{"formula": "ordered AuInTe0.75Se1.25", "sg": "P1", "xc": "DFT-LDA", "remark": "doubtful: it includes the strain energy of another functional's geometry", "alloy formation enthalpy from the I-42m parent compounds AuInTe2 and AuInSe2 [meV per atom]": 1.998}